Computed values

rhombohedral NiCs$_4$As$_2$ (space group R-3m) by DFT (PBEsol) => theoretical widest gap near the Fermi level 0.275 eV, theoretical gap between filled and empty levels 0.275 eV
Mg3CdZn2O6 (space group Pmm2), Hg substituting for Zn (site 1 of 2), 1 in 8 by DFT (PBEsol) => substitution energy 2.6 eV
Al$_2$PAs, (110) surface slab, about 8 Å thick, with N for the outermost As by HISS+SOC => ionization energy 5.8 eV
CaHI, $\mathrm{Sr_{Ca}}$ center in a sheet, 25% Sr by hybrid DFT (HSE06) => ionization energy 7.2 eV
trigonal MnTe$_2$ (space group P-3m1), $\mathrm{Al_{Mn}}$ center, 1 in 9 by rVV10 => substitution energy -0.2 eV
CaMg5Se6 (space group P31m) by BLYP (remark: doubtful: it includes the strain energy of another functional's geometry) => energy of formation -1.6 eV/atom
(10-10) trigonal Ca$_2$SrTe$_3$ surface (space group P-3m1), 11.8 Å film by GAM => electron affinity 3.2 eV
(010) monoclinic AgNiSe$_3$ surface (space group C2/m), 5.8 Å film by DFT-LDA (remark: doubtful: it includes the strain energy of another functional's geometry) => surface energy 0.8 J/m2
monoclinic TaKO$_3$ (space group C2/m), $\mathrm{Ti_{Ta}}$ center (5-fold site), 12.5% Ti by DFT (r2SCAN) => net spin moment of the cell 1 μB, largest spin moment on one atom 0.241 μB
monoclinic ZnHgSTe (space group Cm) by Stillinger-Weber (force field) => volume 26 Å³/atom
(100) tetragonal Bi$_2$Ag$_2$Ba surface (space group P4/nmm), 9.9 Å film by hybrid DFT (HSE06) => density of states within about 0.2 eV of the Fermi level 0.417 states/eV per atom
ZnO (space group P3m1), Ag substituting for Zn, 1 in 18 by mBJ => net spin moment of the cell 1 μB, largest spin moment on one atom 0.300 μB
BaSr2SnN (space group P2/m), Rb substituting for Ba, 1 in 6 by DFT (PBEsol) => lattice constant a 5.231 Å, lattice constant b 5.230 Å, lattice constant c 5.322 Å, mean distance from the doped site to its 2 nearest neighbours 2.867 Å, change in volume per atom 0.351 %
Al$_2$NiRh, (110) surface slab, about 12 Å thick, with Ti for the outermost Al by DFT (PBEsol) (remark: doubtful) => density of states within about 0.2 eV of the Fermi level 0.616 states/eV per atom
Cu3SbSe4 (space group Pmn21), neutral Sb vacancy, 32-atom cell by BEEF-vdW => density of states within about 0.4 eV of the Fermi level 0.613 states/eV per atom
orthorhombic In$_2$La$_3$ (space group Immm) by PET-OMat-S (machine-learned potential) => volume 33 Å³/atom
(110) orthorhombic Cu$_2$Tl$_2$GeTe$_4$ surface (space group Fmm2), 12.4 Å film by hybrid DFT (HSE06) => theoretical band gap 1.3 eV
IrRh8 (space group I4/mmm) by DFT-LDA => density of states within about 0.2 eV of the Fermi level 1.230 states/eV per atom
hexagonal Hf$_5$Ge$_3$ (space group P6$_3$/mcm), $\mathrm{Ta_{Hf}}$ center (15-fold site), 1 in 20 by vdW-DF3-opt1 => density of states within about 0.4 eV of the Fermi level 0.548 states/eV per atom
SrAu2Al2 (space group I4/mmm), (100) surface, 8.6 Å film by hybrid DFT (HSE06) => density of states within about 0.2 eV of the Fermi level 0.499 states/eV per atom
hexagonal SnPtPd (space group P-62m), $\mathrm{Ag_{Pt}}$ center, 1 in 9 by DFT (r2SCAN) => density of states within about 0.4 eV of the Fermi level 0.233 states/eV per atom
tetragonal Fe$_2$SrPAs (space group I4mm), $\mathrm{Vac_{Fe}}$ (q = 0) center, 25-atom cell by DFT (PBEsol) => density of states within about 0.4 eV of the Fermi level 0.702 states/eV per atom
tetragonal AgZrGe$_2$ (space group P4/nmm) by DFT (r2SCAN) => volume 18 Å³/atom
ZnInSn (space group F-43m), Li substituting for Zn, 1 in 8 by DFT (r2SCAN) => lattice constant a 6.594 Å, mean distance from the doped site to its 8 nearest neighbours 2.810 Å, change in volume per atom -0.938 %
tetragonal NbTaSi$_2$P$_2$ (space group P4mm), $\mathrm{Vac_{Si}}$ (q = 0) center, 24-atom cell by DFT (r2SCAN) => mean outward shift of the defect site's first shell of neighbours -0.029 Å, largest shift of a host atom 0.092 Å
(010) orthorhombic ZnAuCaSr surface (space group Amm2), 6.5 Å film by DFT (r2SCAN) => surface energy 0.7 J/m2
(11-20) rhombohedral PdCo$_5$Fe surface (space group R3m), 6.3 Å film by DFT (PBEsol) => net moment 1.7 μB/atom
orthorhombic FeOsP$_2$ (space group Pmc2$_1$) by DFT-LDA => density of states within about 0.4 eV of the Fermi level 0.473 states/eV per atom
cubic Pd$_3$V (space group Pm-3m) by PBEsol+DMFT => largest lasting moment of a d shell in the paramagnet 1.742 μB, largest instantaneous moment of a d shell 2.448 μB, mass enhancement of the quasiparticles 2.590
triclinic NbSe$_2$ICl (space group P-1), $\mathrm{S_{Cl}}$ center, 1 in 6 by r2SCAN+D3(BJ) => lattice constant a 6.629 Å, lattice constant b 6.771 Å, lattice constant c 7.267 Å, mean distance from the doped site to its 2 nearest neighbours 2.466 Å, change in volume per atom -0.307 %
(110) tetragonal Au$_2$MgCa surface (space group P4/mmm), 12.1 Å film by hybrid DFT (HSE06) (remark: doubtful) => density of states within about 0.2 eV of the Fermi level 0.428 states/eV per atom
GdCoPb2Si (space group Fmm2) by DFT (PBEsol) => mean distance from Pb to its nearest neighbour 2.555 Å